crystal & space group & case & theory & remark & semilocal ionization energy [eV] & electron affinity (semilocal DFT) [eV] \\
\hline
BiMgSbO$_6$(110) & P4$_2$nm, No. 102 & - & r2SCAN+rVV10 & - & 8.07 & 7.26 \\
Ca$_2$DyNbO$_6$(010) & Pc, No. 7 & against: GaAs & r²SCAN & 4f levels left out & 6.42 & 2.13 \\
Cs$_3$Li$_2$CuSeS$_2$(001) & Pmmn, No. 59 & - & r2SCAN+rVV10 & - & 1.16 & -0.42 \\
LiBiO$_3$(0001) & R$\bar{3}$, No. 148 & - & r2SCAN+rVV10 & - & 7.40 & 5.68 \\